Calculated properties

1. initially bare Cu(111), after adsorbing 18.2 Cl per nm², 0.66 nm² cell: r2SCAN+rVV10 (remark: a rebuilt layer, which a real surface needn't reach; from a provisional projection; r2SCAN+rVV10's magnetism here may be an artefact) ⟨ICOHP⟩ of Cl–Cu bonds, added Cl bound to 3 Cu -1.30 eV, ICOBI_avg (Cl–Cu) for added Cl with 3 Cl–Cu bonds 0.18